formula	system	theory	remark	result
amorphous HfO₂ with 6.7 OH per 100 Å² of surface	reaction O-[C3H9Si]* + HfCpCl3 → O-Hf(C5H5)Cl2* + [C3H9Si]Cl (HfCpCl3 = trichloro(cyclopentadienyl)hafnium) at a full inhibitor layer of (dimethylamino)trimethylsilane (bound by SiMe3(NMe2) + H* → SiC3H9* + C2H7N; 2.5 per nm²), less one molecule per cell,, simulation cell cross-section 1.19 nm²	r2SCAN+rVV10	not checked against measurements; one patch of a glass that a learned potential made	ΔETS (vs. separated reactants) 0.97 eV; energy barrier with respect to the adsorbed state 2.25 eV; reaction energy before product desorption, relative to the separated reactants -0.44 eV; overall reaction energy, separated reactants to separated products -0.18 eV
amorphous SiO₂ with 4.1 OH per 100 Å² of surface	reaction O-H* + Ru(dmbd)(CO)3 → O-Ru(CO)3(dmbd·H)* (Ru(dmbd)(CO)3 = tricarbonyl(2,3-dimethylbutadiene)ruthenium) at a full inhibitor layer of butylphosphonic acid (bound by BuPO3H2 + OH* → PC4H10O3* + H2O; 3.4 per nm²), less one molecule per cell,, simulation cell cross-section 1.45 nm²	optB88-vdW//r2SCAN+rVV10	not checked against measurements; an unconfirmed saddle; one patch of a glass that a learned potential made; the slab has a lower form	ΔETS (vs. separated reactants) 0.76 eV; energy barrier with respect to the adsorbed state 1.92 eV
pristine Cu(111)	reaction Ru(dmbd)(CO)3 → Ru(CO)3* + dmbd* (Ru(dmbd)(CO)3 = tricarbonyl(2,3-dimethylbutadiene)ruthenium) at a full inhibitor layer of butylphosphonic acid (bound by BuPO3H2 → PC4H10O3* + ½ H2; 5.4 per nm²), less one molecule per cell,, simulation cell cross-section 1.48 nm²	optB88-vdW//r2SCAN+rVV10	not checked against measurements; a surface atom is drawn up, over an unknown barrier; from a constrained structure, not a true saddle; the inhibitors move aside, over an unknown barrier; the reference layer relaxed to a lower form	ΔETS (vs. separated reactants) 2.69 eV; energy barrier with respect to the adsorbed state 3.33 eV
amorphous Al₂O₃ with 7.2 OH per 100 Å² of surface	reaction O-H* + MoO2Cl2 → O-MoO2Cl* + HCl at a full inhibitor layer of phenol (bound by phenol + OH* → C6H5O* + H2O; 3.6 per nm²), simulation cell cross-section 1.11 nm²	HSE06-D3(BJ)//r2SCAN+rVV10	not checked against measurements; an unconfirmed saddle; one patch of a glass that a learned potential made; the slab has a lower form	ΔETS (vs. separated reactants) 0.37 eV; energy barrier with respect to the adsorbed state 1.07 eV
pristine Ru(0001)	reaction HfI4 → HfI3* + I* at a full inhibitor layer of butanal (bound by butanal → C4H7O* + ½ H2; 3.8 per nm²), less one molecule per cell,, simulation cell cross-section 1.57 nm²	optB88-vdW//r2SCAN+rVV10	not checked against measurements; from a constrained structure, not a true saddle; the inhibitors move aside, over an unknown barrier	ΔETS (vs. separated reactants) -3.48 eV; increase in TS energy caused by the inhibitor, relative to the uninhibited surface, each at its best site 1.16 eV
pristine TiN(100)	reaction Ru(EtCp)(dmpd) → Ru(dmpd)* + EtCp* (Ru(EtCp)(dmpd) = (2,4-dimethylpentadienyl)(ethylcyclopentadienyl)ruthenium) at a full inhibitor layer of acetic acid (bound by AcOH → C2H3O2* + ½ H2; 5.6 per nm²), simulation cell cross-section 1.78 nm²	rev-vdW-DF2//r2SCAN+rVV10	not checked against measurements; a surface atom is drawn up, over an unknown barrier; from a constrained structure, not a true saddle; its electronic state is in doubt	ΔETS (vs. separated reactants) 6.50 eV; energy barrier with respect to the adsorbed state 6.96 eV; increase in TS energy caused by the inhibitor, relative to the uninhibited surface, each at its best site 5.88 eV
amorphous Si3N4 with 4.3 NH2 and 4.3 NH per nm²	reaction Ru(C6H6)(chd) → Ru(C6H6)* + chd (Ru(C6H6)(chd) = (benzene)(1,3-cyclohexadiene)ruthenium) at a full inhibitor layer of acetic acid (bound by AcOH + NH2* → C2H3O2* + NH3; 4.3 per nm²), less one molecule per cell,, 1.16 nm² cell	rev-vdW-DF2//r2SCAN+rVV10	not checked against measurements; from a constrained structure, not a true saddle; its edge-sharing tetrahedra may be unusually reactive; one patch of a glass that a learned potential made; the constraint may raise the top; the slab has a lower form	ΔETS (vs. separated reactants) 2.77 eV; energy barrier with respect to the adsorbed state 3.49 eV; increase in TS energy caused by the inhibitor, relative to the uninhibited surface, each at its best site 0.96 eV
bare W(110)	reaction MoCl5 → MoCl4* + Cl* at a full inhibitor layer of diethyl disulfide (bound by Et2S2 → 2 C2H5S*; 2.7 per nm²), less one molecule per cell,, 1.48 nm² cell	r2SCAN+rVV10	not checked against measurements; from a constrained structure, not a true saddle; the inhibitors move aside, over an unknown barrier	ΔETS (vs. separated reactants) -6.28 eV; energy barrier with respect to the adsorbed state 0.53 eV; increase in TS energy caused by the inhibitor, relative to the uninhibited surface, each at its best site 0.48 eV
ZrO₂ in the amorphous state	reaction Zr-O + H2 → Zr-H + H-O of one molecule with one Zr-O bond, attack at the Zr of one ZrO7 unit, 2.12 Å bond taken as typical, leaving O shared by 3 Zr at 107° and 108° to this bond	r2SCAN+rVV10	barely checked against measurements; a learned potential made the glass; other bonds change too; probably about 0.2 eV too low, to judge by coupled cluster on molecules; the search is unsure in glasses with a metal; the attacked bond doesn't fully break	saddle-point energy (isolated molecule + pristine glass taken as zero) 2.30 eV; ΔE‡ relative to the molecule's lowest minimum beside the bond 1.07 eV
bare Mo(110)	reaction [C6H5N]H* + Ru(EtCp)2 → [C6H5N]Ru(EtCp)* + EtCpH (Ru(EtCp)2 = bis(ethylcyclopentadienyl)ruthenium) at a full inhibitor layer of aniline (bound by aniline → C6H6N* + ½ H2; 2.6 per nm²), 1.54 nm² cell	r2SCAN+rVV10	not checked against measurements	ΔETS (vs. separated reactants) 2.87 eV; energy barrier with respect to the adsorbed state 3.68 eV; reaction energy before product desorption, relative to the separated reactants 2.65 eV; overall reaction energy, separated reactants to separated products 1.82 eV
amorphous Ta₂O₅ with 4.7 OH per 100 Å² of surface	reaction O-H* + Ru(EtCp)2 → O-Ru(EtCp)* + EtCpH (Ru(EtCp)2 = bis(ethylcyclopentadienyl)ruthenium) at a full inhibitor layer of trimethoxy(propyl)silane (bound by Si(nPr)(OMe)3 + H* → SiC5H13O2* + CH4O; 1.6 per nm²), simulation cell cross-section 1.27 nm²	HSE06-D3(BJ)//r2SCAN+rVV10	not checked against measurements; an unconfirmed saddle; one patch of a glass that a learned potential made; the slab has a lower form	ΔETS (vs. separated reactants) 0.92 eV; energy barrier with respect to the adsorbed state 1.96 eV; increase in TS energy caused by the inhibitor, relative to the uninhibited surface, each at its best site 0.83 eV